According to hybrid DFT (HSE06), Si on Hf's site in HfO2 (Pca21) (net spin 1 μB at charge +1 and 0 μB at charge 0) (remark: such energies were too low in their lab check) has a classical (Franck-Condon) emission energy for radiative electron capture at charge +1 of 3.33 eV and a vertical photoionization energy for hole emission from charge state +1 of 2.76 eV. According to HISS, a carbon atom occupying an aluminum lattice site in alpha-Al2O3 (R-3c) (total magnetic moment 0 μB for q = +1 and 1 μB for q = 0) (remark: such values missed their lab check) has a classical (Franck-Condon) emission energy for radiative electron capture at charge +1 of 2.16 eV, a vertical optical ionization energy, electron to the conduction band, initial charge state 0 of 6.41 eV, a vertical emission energy for radiative hole capture at charge state 0 of 3.04 eV and a vertical photoionization energy for hole emission from charge state +1 of 7.29 eV. At the DD-r²SCAN level, a silicon-on-carbon antisite defect neighboring a magnesium atom occupying a silicon lattice site in 4H-SiC (kk configuration on the C and Si sublattices, M = 2 μ_B (q = +2) and 1 μ_B (q = +1), metastable structure at q = +1) (remark: one charge is never the lowest (negative U); it has rearranged away from the named sites; such values missed their lab check) shows a classical (Franck-Condon) emission energy for radiative electron capture at charge +2 of 0.95 eV, a vertical optical ionization energy, electron to the conduction band, initial charge state +1 of 1.69 eV, a vertical emission energy for radiative hole capture at charge state +1 of 1.81 eV and a vertical photoionization energy for hole emission from charge state +2 of 2.56 eV. According to DD-r²SCAN, Cd on Ga's site next to Mg on Ga's site in wurtzite GaN (P63mc) (net spin 2 μB at charge 0 and 1 μB at charge -1) (remark: such values missed their lab check) has a classical (Franck-Condon) emission energy for radiative electron capture at charge 0 of 2.65 eV and a vertical photoionization energy for hole emission from charge state 0 of 1.04 eV.